Computed values

Compound; System; Functional; Remark; Result
(2×1)-reconstructed Ge(100) surface with each dimer atom capped by one H; "O atom (in Cl2MoO2; bonded to Mo) of reacted MoO2Cl2 (inserted into a surface Ge-Ge bond), surface coverage 0.78 nm⁻²"; r²SCAN+rVV10; other products may be lower; "O–Mo bond length 1.67 Å; height relative to the topmost heavy atom of the surface before adsorption 3.2 Å"
HfO2(001) (monoclinic, hydroxylated, bridging OH at 7.6 nm⁻²); "O atom (bonded to Mo; accepting an H bond from O) of intact adsorbed MoO2Cl2, surface coverage 0.95 nm⁻²"; r²SCAN+rVV10; -; "O–Mo bond length 1.68 Å; H-bond distance as acceptor, measured to the H on the donor O 2.05 Å; height relative to the topmost heavy atom of the surface before adsorption 2.4 Å"